Task: estimate the r2SCAN+D3(BJ) result for Ca2Cu3Sb (R-3m) (on the lattice of Ca2Pd3Sb).
Answer: average DOS within approximately ±0.2 eV of the Fermi level 0.477 states/eV per atom